With GFN1-xTB (tight binding), we obtain for Ga4PN3 (P-43m, cubic) (under an applied pressure of 15 GPa) a lowest optical phonon frequency at Γ (imaginary shown as negative) of 88.53 cm^-1.